Crystal & Symmetry & Theory & Calculated band gap [eV] \\
\hline
Br6 Ca1 Np1 & No. 12 & DFT-HSE06 & 2.94 \\